Calculated properties

| formula | case | functional | VBM depth below vacuum [eV] |
|---|---|---|---|
| body-centered tetragonal C(101) | hydrogen-terminated film, 10.8 Å thick | hybrid DFT (HSE06) | 3.6 |